| compound | space group | case | theory | formation energy from the elements [eV atom⁻¹] |
|---|---|---|---|---|
| Li-Ca-Cu compound LiCa2Cu2 | Cmmm | - | r²SCAN+rVV10 | -0.04 |
| platinum nickel germanide (Pt2NiGe) | I4/mmm | - | DFT-r2SCAN | -0.22 |
| calcium indium bromide (Ca3In2Br8) | C2/m | - | r²SCAN+rVV10 | -1.78 |
| CuIn3Sb2Te2 | Cm | - | r²SCAN+rVV10 | -0.24 |
| Nb-Cu compound Nb5Cu | P4/mmm | - | DFT-r2SCAN | 0.04 |
| Mg2AlCr3S8 | R-3m | - | DFT-r2SCAN | -1.28 |
| cesium thorium telluride (Cs2Th3Te6) | C2/m | - | DFT-PBEsol | -1.16 |
| Fe7In(PO4)8 | P1 | - | r²SCAN+U | -2.17 |
| scandium monobromide (ScBr) | R-3m | - | r²SCAN+rVV10 | -1.33 |
| rubidium lithium aluminum hydride (Rb2LiAlH6) | P-3m1 | - | r²SCANh | -0.37 |
| CeCrSbO6 | P-31c | - | r²SCAN+U | -2.55 |
| barium rhenium nitride (Ba3ReN3) | P6_3/m | - | DFT-r2SCAN | -0.83 |
| Ti-V-In compound Ti2VIn | Cmcm | - | DFT-r2SCAN | -0.17 |
| calcium bismuth oxide (CaBi2O4) | C2/c | - | DFT-r2SCAN | -1.88 |
| hafnium indium nitride (Hf2InN) | P6_3/mmc | - | DFT-r2SCAN | -1.14 |
| AgCuHgGeTe4 | I-4 | - | HSE06+D3 | -0.12 |
| Ti24Al8C31F | P4/mmm | ISPIN = 1 | DFT-r2SCAN | -0.66 |
| U-Co-Al compound U2Co3Al9 | Cmcm | - | DFT-r2SCAN | -0.38 |
| calcium zinc niobium nitride (CaZn15Nb8N24) | P1 | - | r²SCANh | -0.68 |
| Cu15Mg8Ge8NbTe32 | I-4 | - | r²SCAN+rVV10 | -0.28 |
| yttrium pyrogermanate (Y2Ge2O7) | P2_1/m | - | r²SCAN+rVV10 | -2.86 |
| BiZn15V16O48 | P1 | - | r²SCAN+U | -2.13 |
| Er-Tl compound ErTl7 | P4/mmm | ISPIN = 1 | r²SCAN+rVV10 | -0.12 |
| Ag7NiSb8S8 | P1 | - | r²SCAN+rVV10 | -0.10 |